First-principles data

## fluorinated (-111) surface of monoclinic HfO2 with 18.3 F atoms per nm², Cl atom (bonded to Al, and to Hf of the surface) of intact adsorbed AlCl3, coverage 0.76 per nm²
PBEsol ΔSCF on r²SCAN+rVV10 geometries results
remark: its lab check passed, but had no case like this; the surface is metastable, as it has a lower form; a bond of the surface opens
E_B(Cl 2p3/2) (adsorbate-free surface E_vac = 0, calibrated to one experimental line): 206.51 eV

## Ag_3/SiO2(101) (α-cristobalite, 2.4 OSiMe3 nm⁻², 2.4 OH nm⁻²), unreacted with the surface
rev-vdW-DF2 results
remark: the same calculation in r2SCAN+rVV10 missed its lab check; may include a change of the surface itself; an atom lies within the surface; the flat form isn't level
ΔE(upright or heaped − flat-lying): -0.22 eV